Task: estimate the r2SCAN+rVV10 result for CsEr2Ag3Te5 (Cmcm, orthorhombic).
Answer: enthalpy of formation -1.0 eV atom⁻¹

Task: estimate the r2SCAN result for the (110) surface of YBi3Ta12O36 (Cm).
Answer: specific surface energy 1.2 J/m²

Q: What does r2SCAN+rVV10 give for La2Ir2Sn (C2/c, monoclinic)?
A: The modulus of rigidity is 35 GPa and the E-modulus is 95 GPa.

Q: What does r2SCAN give for Na6PdSn2(01-12) surface (R-3m, rhombohedral)?
A: The work function φ is 2.6 eV.

Q: What does r2SCAN+rVV10 give for K3Nb2S11 (C2/c, monoclinic)?
A: The crystallographic density D_x is 2.63 g/cc, the ΔE vs. competing phases is 3 meV atom⁻¹ and the E_coh per atom is 4.13 eV atom⁻¹.

Task: estimate the r2SCAN+rVV10 result for Rb2HgPdBr6 (I4/mmm, tetragonal).
Answer: crystallographic density D_x 4.93 g/cc, ΔE vs. competing phases 19 meV atom⁻¹ and E_coh per atom 2.67 eV atom⁻¹

Q: What does r2SCAN give for MnP-type iron arsenide?
A: The crystallographic density D_x is 7.75 g/cc, the ΔE vs. competing phases is 0 meV atom⁻¹, the E_coh per atom is 3.87 eV atom⁻¹ and the Fermi-level density of states is 0.07 per eV per atom.
Measurements on it find a density of 7.83 g/cm³.

Task: estimate the r2SCAN result for Ir2NbAl (Fm-3m, cubic).
Answer: cell volume per atom 15 A^3/atom

Task: estimate the r2SCAN+rVV10 result for Cd2ZnS3 (Cmc2_1, orthorhombic) (remark: no self-trapped carrier was found).
Answer: E_ST (hole) 0.00 eV

Q: What does r2SCAN+U give for the (131) surface of Ni3V2O8 (Cmce)?
A: The specific surface energy is 1.1 J/m².

Q: What does r2SCAN give for V2Cu3Sb4 (P63/mmc) (no spin)?
A: The modulus of rigidity is 54.5 GPa and the E-modulus is 141 GPa.

Q: What does r2SCAN give for ordered Hf0.5Zr1.5N (P-3m1, trigonal)?
A: The enthalpy of formation is -1.4 eV atom⁻¹.